Computed values

Q: What does DFT-PBEsol give for ZnIn2SiO6 (R-3) (remark: without LO-TO splitting)?
A: The highest zone-center phonon frequency is 714 cm-1.

Q: What does DFT-r2SCAN give for Y6Co4NiPd (I4/mmm) (-1.2% uniaxial strain along [100]) (remark: without LO-TO splitting)?
A: The highest zone-center phonon frequency is 195 cm-1.

Task: estimate the PET-OMat-S (machine-learned potential) result for CoAg5 (Cmmm) (remark: not the ground state; without LO-TO splitting).
Answer: highest zone-center phonon frequency 174 cm-1

Task: estimate the DFT-PBEsol result for LiFeCl4 (I-4) (remark: without LO-TO splitting).
Answer: highest zone-center phonon frequency 369 cm-1

Q: What does DFT-HSE06 give for BaSr2GaO (P4/mmm) (remark: without LO-TO splitting)?
A: The highest zone-center phonon frequency is 222 cm-1.

Q: What does DFT-r2SCAN give for WC-type molybdenum monocarbide (+2% biaxial strain parallel to (0001)) (remark: without LO-TO splitting)?
A: The highest zone-center phonon frequency is 578 cm-1.

Task: estimate the SevenNet-l3i5 (machine-learned potential) result for Cd3Be2SSe4 (R3m) (remark: without LO-TO splitting).
Answer: highest zone-center phonon frequency 515 cm-1

Q: What does PET-MAD-S 1.6 (machine-learned potential) give for HfZrNb2Si2 (I4mm) (remark: without LO-TO splitting)?
A: The highest zone-center phonon frequency is 344 cm-1.

Q: What does B3LYP give for SrInO6I (P312) (remark: without LO-TO splitting)?
A: The highest zone-center phonon frequency is 688 cm-1.

Q: What does DFT-r2SCAN give for Al4N3P (P-43m) (remark: without LO-TO splitting)?
A: The highest zone-center phonon frequency is 593 cm-1.

Q: What does PET-MAD-S 1.6 (machine-learned potential) give for BaInGa3 (I-4m2) (+2% biaxial strain in the (001) plane) (remark: without LO-TO splitting)?
A: The highest zone-center phonon frequency is 201 cm-1.

Q: What does DFT-r2SCAN give for SnPb2CGe2 (I-4m2) (+1.8% shear strain between [001] and [110]) (remark: without LO-TO splitting)?
A: The highest zone-center phonon frequency is 414 cm-1.